Computed values

Formula  Symmetry  Theory  Result
Y3RhIr2In2Ge  Amm2  r²SCAN  electric field gradient Vzz at Ge -4.28 ×10²¹ V/m²; ηQ(Ge) 0.76; modulus of the germanium nuclear quadrupole coupling e²Qq/h 20.3 MHz; frequency of the uppermost Ge NQR line 3.22 MHz
NaLiZnF4  Cmcm  r²SCAN  electric field gradient Vzz at Na 0.36 ×10²¹ V/m²; ηQ(Na) 0.18; modulus of the sodium nuclear quadrupole coupling e²Qq/h 0.900 MHz; frequency of the uppermost Na NQR line 0.452 MHz; electric field gradient Vzz at Li -0.085 ×10²¹ V/m²; ηQ(Li) 0.68
Ir2CrGe  I4/mmm  r²SCAN  electric field gradient Vzz at Cr -1.63 ×10²¹ V/m²; ηQ(Cr) 0.00; modulus of the chromium nuclear quadrupole coupling e²Qq/h 5.92 MHz; frequency of the uppermost Cr NQR line 2.96 MHz; electric field gradient Vzz at Ge 1.06 ×10²¹ V/m²; ηQ(Ge) 0.00
LiBaAs  P-6m2  r2SCAN+rVV10  electric field gradient Vzz at Li 0.38 ×10²¹ V/m²; ηQ(Li) 0.00; modulus of the lithium nuclear quadrupole coupling e²Qq/h 0.367 MHz; frequency of the uppermost Li NQR line 0.183 MHz; electric field gradient Vzz at Ba -10.0 ×10²¹ V/m²; ηQ(Ba) 0.00
ordered GaSb0.5P0.5  I-42d  r²SCAN  electric field gradient Vzz at Ga -1.53 ×10²¹ V/m²; ηQ(Ga) 0.50; modulus of the gallium nuclear quadrupole coupling e²Qq/h 6.32 MHz; frequency of the uppermost Ga NQR line 3.29 MHz; electric field gradient Vzz at Sb -1.25 ×10²¹ V/m²; ηQ(Sb) 0.00
Y8AuGe3Te4  R-3m  r2SCAN+rVV10  electric field gradient Vzz at Ge 2.21 ×10²¹ V/m²; ηQ(Ge) 0.90; modulus of the germanium nuclear quadrupole coupling e²Qq/h 10.5 MHz; frequency of the uppermost Ge NQR line 1.63 MHz
Co2HfGe  Cmcm  r²SCAN  electric field gradient Vzz at Co 4.22 ×10²¹ V/m²; ηQ(Co) 0.04; modulus of the cobalt nuclear quadrupole coupling e²Qq/h 42.8 MHz; frequency of the uppermost Co NQR line 9.17 MHz; electric field gradient Vzz at Hf 14.3 ×10²¹ V/m²; ηQ(Hf) 0.20
TlBaSBr  R3m  r2SCAN+rVV10  electric field gradient Vzz at S -0.39 ×10²¹ V/m²; ηQ(S) 0.00; modulus of the sulfur nuclear quadrupole coupling e²Qq/h 0.654 MHz; frequency of the uppermost S NQR line 0.327 MHz; electric field gradient Vzz at Br 0.99 ×10²¹ V/m²; ηQ(Br) 0.00
Mg2ZnF6  Pnnm  r²SCAN  electric field gradient Vzz at Mg 0.51 ×10²¹ V/m²; ηQ(Mg) 0.71; modulus of the magnesium nuclear quadrupole coupling e²Qq/h 2.47 MHz; frequency of the uppermost Mg NQR line 0.686 MHz; electric field gradient Vzz at Zn -3.26 ×10²¹ V/m²; ηQ(Zn) 0.71
CoF2  Pbcn  r2SCAN+U  electric field gradient Vzz at Co 9.05 ×10²¹ V/m²; ηQ(Co) 0.49; modulus of the cobalt nuclear quadrupole coupling e²Qq/h 91.9 MHz; frequency of the uppermost Co NQR line 19.2 MHz; electric field gradient Vzz at F -7.49 ×10²¹ V/m²; ηQ(F) 0.60
SnSbSe4  C2/m  r2SCAN+rVV10  electric field gradient Vzz at Sn 0.25 ×10²¹ V/m²; ηQ(Sn) 0.88; electric field gradient Vzz at Sb 1.72 ×10²¹ V/m²; ηQ(Sb) 0.32; modulus of the antimony nuclear quadrupole coupling e²Qq/h 22.6 MHz; frequency of the uppermost Sb NQR line 6.65 MHz
BaNp2F8  C2/m  r2SCAN+U  electric field gradient Vzz at Ba 7.12 ×10²¹ V/m²; ηQ(Ba) 0.26; modulus of the barium nuclear quadrupole coupling e²Qq/h 40.6 MHz; frequency of the uppermost Ba NQR line 20.6 MHz
Pt4SnSb3  Pmm2  r²SCAN  electric field gradient Vzz at Sn 7.37 ×10²¹ V/m²; ηQ(Sn) 0.07
AgBiCr4O14  I4  r²SCAN  electric field gradient Vzz at Cr 2.92 ×10²¹ V/m²; ηQ(Cr) 0.28; modulus of the chromium nuclear quadrupole coupling e²Qq/h 10.6 MHz; frequency of the uppermost Cr NQR line 5.37 MHz
Zr4BTe4  C2/m  r²SCAN  electric field gradient Vzz at B -0.26 ×10²¹ V/m²; ηQ(B) 0.16; modulus of the boron nuclear quadrupole coupling e²Qq/h 0.254 MHz; frequency of the uppermost B NQR line 0.127 MHz
TiRh6Al  P4/mmm  r²SCAN  electric field gradient Vzz at Ti -1.08 ×10²¹ V/m²; ηQ(Ti) 0.00; modulus of the titanium nuclear quadrupole coupling e²Qq/h 6.46 MHz; frequency of the uppermost Ti NQR line 1.38 MHz; electric field gradient Vzz at Al 0.17 ×10²¹ V/m²; ηQ(Al) 0.00
SrMg4ZnIn2  R-3m  r²SCAN  electric field gradient Vzz at Sr -1.22 ×10²¹ V/m²; ηQ(Sr) 0.00; modulus of the strontium nuclear quadrupole coupling e²Qq/h 9.02 MHz; frequency of the uppermost Sr NQR line 1.50 MHz; electric field gradient Vzz at Zn 1.78 ×10²¹ V/m²; ηQ(Zn) 0.00
Mn3V2O8  Cmce  r2SCAN+U  electric field gradient Vzz at V 0.96 ×10²¹ V/m²; ηQ(V) 0.11; modulus of the vanadium nuclear quadrupole coupling e²Qq/h 1.20 MHz; frequency of the uppermost V NQR line 0.257 MHz
K2NaIrO4  I-4  r²SCAN  electric field gradient Vzz at Na -0.34 ×10²¹ V/m²; ηQ(Na) 0.00; modulus of the sodium nuclear quadrupole coupling e²Qq/h 0.843 MHz; frequency of the uppermost Na NQR line 0.421 MHz; electric field gradient Vzz at O 2.75 ×10²¹ V/m²; ηQ(O) 0.54
CsSbCl6  C2/c  r2SCAN+rVV10  electric field gradient Vzz at Cs -1.54 ×10²¹ V/m²; ηQ(Cs) 0.15; modulus of the cesium nuclear quadrupole coupling e²Qq/h 0.128 MHz; frequency of the uppermost Cs NQR line 0.027 MHz; electric field gradient Vzz at Sb -1.32 ×10²¹ V/m²; ηQ(Sb) 0.70
YMg14Sb  Amm2  r²SCAN  electric field gradient Vzz at Y -1.50 ×10²¹ V/m²; ηQ(Y) 0.99; electric field gradient Vzz at Sb -19.0 ×10²¹ V/m²; ηQ(Sb) 0.63; modulus of the antimony nuclear quadrupole coupling e²Qq/h 250 MHz; frequency of the uppermost Sb NQR line 70.2 MHz
YFe  Pnma  r²SCAN  electric field gradient Vzz at Y 5.03 ×10²¹ V/m²; ηQ(Y) 0.69; electric field gradient Vzz at Fe 3.37 ×10²¹ V/m²; ηQ(Fe) 0.37
C4H6ClN3Zn  P2_1/c  r2SCAN+rVV10  electric field gradient Vzz at Zn -0.92 ×10²¹ V/m²; ηQ(Zn) 0.60; modulus of the zinc nuclear quadrupole coupling e²Qq/h 2.71 MHz; frequency of the uppermost Zn NQR line 0.767 MHz; electric field gradient Vzz at Cl 12.6 ×10²¹ V/m²; ηQ(Cl) 0.14
Cs2KAuO2  P4_2/mnm  r2SCAN+rVV10  electric field gradient Vzz at Cs -5.05 ×10²¹ V/m²; ηQ(Cs) 0.00; modulus of the cesium nuclear quadrupole coupling e²Qq/h 0.419 MHz; frequency of the uppermost Cs NQR line 0.090 MHz; electric field gradient Vzz at K -8.58 ×10²¹ V/m²; ηQ(K) 0.22